formula	symmetry	functional	remark	formation energy [eV/atom]	experiment
MoCoP2	#164	PBE	-	-0.60	-
Co8Ge3Si	Pmm2	PBEsol	-	-0.24	-
Y2Sc3AlN6	#8	SCAN	doubtful: it includes the strain energy of another functional's geometry	-1.90	-
NiZnTi2O6	#146	WC	doubtful: it includes the strain energy of another functional's geometry	-2.29	-
NaMnF5	#15	PBE+U	-	-2.69	-
MnFePtPd5	#47	MACE-MPA-0 (machine-learned potential)	-	-0.20	-
Ge7Si	Amm2	r2SCAN+D3(BJ)	-	0.01	-
GeHf2O6	#21	PBE	-	-2.64	-
Zr2Ge2SeO	#99	PBEsol	doubtful: it includes the strain energy of another functional's geometry	-1.25	-
MnPtAgGe	#216	PBEsol	-	-0.05	-
Pt2Pd3Ge2Si3	#156	WC	doubtful: it includes the strain energy of another functional's geometry	-0.20	-
NiSb	#216	r2SCAN	doubtful: it includes the strain energy of another functional's geometry	0.21	NiSb (NiAs type, P63/mmc): formation enthalpy = -66.2 kJ/mol (298 K)
VPt2Si3	#26	LAK	doubtful: it includes the strain energy of another functional's geometry	-0.55	-
PbCuO2	P4/mmm	PBE	-	-0.68	-
PdNiSi2	#6	PBE	-	-0.47	-
AgAu2Bi	F-43m	PBE	-	0.09	-
CsNaPb2Br6	#123	PBEsol	-	-1.24	-
NaLiClBr	#160	PBE	-	-1.71	-
ZrTi2CrC4	#12	r2SCAN	doubtful: it includes the strain energy of another functional's geometry	-0.66	-
ordered CdS0.5Se0.5	#166	rev-vdW-DF2	doubtful: it includes the strain energy of another functional's geometry	-0.55	-
SnGe2O6	C2	vdW-DF-cx	doubtful: it includes the strain energy of another functional's geometry	-1.54	-
VPtSe2Te2	Pm	r2SCAN+D3(BJ)	doubtful: it includes the strain energy of another functional's geometry	-0.45	-
ZrTa	#65	PET-OMat-S (machine-learned potential)	-	0.16	-
TlScZr2O6	#38	PBE	doubtful: it includes the strain energy of another functional's geometry	-2.80	-